Simulation summary

compound  functional  remark  E_sub (Rh replacing Ru, solid Rh and Ru as references) [eV]  seg. energy (ref. like site at depth 4.6 Å, negative favors this site) [eV]
single Rh-for-Ru substitution in the uppermost atomic plane of Ru(10-10)  BEEF-vdW on rescaled rev-vdW-DF2 geometries  the same calculation in rev-vdW-DF2 missed its lab check on pure metals  -0.39  -0.35